DFT results

| Compound | Symmetry | System | Method | Remark | Result |
|---|---|---|---|---|---|
| β-Si3N4(0001) covered with NH2 (6.0 nm⁻²) and NH (6.0 nm⁻²) | - | band of the antisymmetric N-H stretch of hydrogen-bonded NH2 bonded to Si (one mode per cell) at the reacting site after the step N-H* + Hf(NEtMe)4 → N-Hf(NEtMe)3* + HNEtMe, cell area 1.5 nm² | rev-vdW-DF2 | such values missed their lab check in r2SCAN+rVV10; the product may have lower forms | harmonic wavenumber 3461 cm-1 |
| (NH2 + H)/Si(100)-(2×1) with one pair on every dimer and all pairs oriented alike along the row | - | band of the antisymmetric deformation of CH3 bonded to Si (6 modes per cell) at the reacting site after the step N-H* + SiMe3(NMe2) → N-SiMe3* + HNMe2, cell area 1.2 nm² | rev-vdW-DF2 | the product may have lower forms | intensity-weighted harmonic frequency ΣI_iω_i/ΣI_i 1403 cm-1 |
| α-quartz silica | P3221, #154 | defect pair of interstitial F and a B-for-Si substitution, charge -1, C1 symmetry, local vibrational mode: the 4th highest of 4, in a phonon gap | r²SCAN | its lab check passed, but had no case like this; may lie within the host's longitudinal optical band | harmonic wavenumber 912 cm-1; harmonic LVM frequency for ¹⁰B instead of ¹¹B at the defect B site 919 cm-1 |
| hydroxylated α-Al2O3(0001), with 15.3 bridging OH per nm² | - | band of the bend of OH bonded to two Al and Hf (the 2nd highest in wavenumber of 3 such; one mode per cell) at the reacting site after the step O-H* + Hf(MeCp)2Me(OMe) → O-Hf(MeCp)2(OMe)* + CH4, 1.4 nm² cell | rev-vdW-DF2 | such values missed their lab check in r2SCAN+rVV10; the product may have lower forms | harmonic wavenumber 1070 cm-1 |
| clean Si0.25Ge0.75(001)-2×1 | - | band of the Si-H stretch of SiH bonded to two Ge and Si (one mode per cell) at the reacting site after the step SiH2Cl2(g) → SiHCl2* + H* (at the two atoms of one dimer (bare Si and bare Si)), cell area 2.5 nm² | PBEsol | the product may have lower forms | harmonic wavenumber 2088 cm-1 |
| H-covered In0.5Ga0.5P(001)-2×2 | - | band of the antisymmetric P-H stretch of PH2 bonded to P (one mode per cell) at the reacting site after the step PH3(g) + H* → PH2* + H2(g) (at a surface P atom; with one H on each dimer), cell area 1.3 nm² | PBEsol | the product may have lower forms | harmonic wavenumber 2309 cm-1 |
| 4H-silicon carbide | P63mc, #186 | defect pair of interstitial H and a vanadium-for-Si substitution, 4H polytype, charge +1, C1 but nearly Cs symmetry, local vibrational mode: the highest of 2, mainly a stretch of C-H | PBEsol at r²SCAN's lattice | rough, as the stretch pulls hard on its neighbours | harmonic wavenumber 2838 cm-1 |
| monoclinic hafnium oxide | - | defect pair of interstitial N and interstitial N, charge +2, at a 3-fold site of O, C1 symmetry, local vibrational mode: the 2nd highest of 4 | r²SCAN | its lab check passed, but had no case like this | harmonic wavenumber 1230 cm-1; harmonic vibrational wavenumber after double ¹⁴N → ¹⁵N substitution of the defect's two N atoms 1202 cm-1; harmonic frequency ω with an O atom 1.31 Å away from the defect's N labeled as ¹⁸O instead of ¹⁶O 1211 cm-1 |